Mg$_4$CoPt$_3$Sb$_4$ (#215)
functional: LDA
remark: doubtful: it includes the strain energy of another functional's geometry
energy of mixing from MgCoSb and MgPtSb in the F-43m structure: -6.826 meV/atom